First-principles data

r2SCAN run on K6O9S2 (Fm-3m) finished: formation enthalpy = -1.87 eV per atom